Computed values

- monoclinic Na3BN2 (P21/c), biaxial ε∥ = +1.6%, (100) plane: HSE06@PBE theoretical Eg (direct) 2.971 eV
- α-gallium(III) fluoride: HSE06@PBE theoretical Eg (direct) 6.865 eV [experimental value: band gap = 9.8 eV]